Calculated properties

We ran kinetic Monte Carlo on BEEF-vdW (VASP) on oxygen on the Re(0001)-supported Ru monolayer following 1.37 L O2 exposure at 350 K and found that its oxygen coverage is 0.29 ML.
We ran r2SCAN on the B-doped a-Ti0.50Si0.50/Si contact (sample 6, dopant on Si site 3 in plane 4, with 4 Si neighbors) and found that its ΔV (doped − undoped) is -11.3 Å3, its energy retained once the dopant has been removed is 0.00085 eV and its absolute residual volume change after dopant removal is 0.0076 Å3.
When the insertion of GeH2 into the H3Ge–NH2 bond is calculated with CCSD(T) at the basis limit, the energy barrier of the insertion reaction is -7.59 kJ/mol and the energy change of the reaction is -175.28 kJ/mol.
When the P-doped a-Pt0.50Si0.50/Si contact (sample 2, dopant on Si site 4 in plane 2, with 4 Si neighbors) is calculated with HSE06+SOC, the segregation energy ΔE_seg vs. bulk is -1.07 eV and the electron SBH shift is -0.424 eV.
When the elementary Li diffusion step along the O–Si⁴⁺–O linkage around site no. 30 at the model B Si(001)–SiO2 interface (θ(Si–O–Si) = 153° and 157°, charge +1) is calculated with r²SCAN (CP2K, relaxed, cutoff ry: 1400, force limit: 0.02), the migration barrier is 0.26 eV.
We ran PET-MAD (a learned potential, relaxed ang: 5) on a Σ13(134) grain boundary in Mo with O at interstitial site 3, C at the roomy substitutional site and a vacancy at the tight site and found that its segregation energy per point defect is -1.38 eV, its grain boundary formation energy is 0.77 J/m^2 and its excess free volume is 1.10 Å.
We ran r²SCAN (VASP, relaxed, k points: 4) on As for Si in plane 3 (site 2, with 2 Ge and 2 Si as neighbours) at a contact of amorphous Ti0.50(Si,Ge)0.50 on Si0.5Ge0.5, sample 12 and found that its segregation energy ΔE_seg vs. bulk is -0.67 eV, its electron SBH shift is -0.860 eV and its ΔV (doped − undoped) is 3.17 Å3.
When oxygen on Rh_ML/Pt(111) is calculated with the mean of r²SCAN and BEEF-vdW, the adsorption energy E_ads of O at 1/4 monolayer is -2.51 eV, the differential adsorption energy of oxygen on going from 1/4 to 1/2 monolayer is -1.99 eV, the differential O adsorption energy from 1/2 to 1 ML is -1.48 eV, the ΔWF at 1/4 ML coverage is 0.36 eV, the perpendicular O vibrational frequency at 1/4 ML is 430 cm^-1 and the E(swapped) − E(unswapped) for the top two layers under oxygen is 0.31 eV atom⁻¹.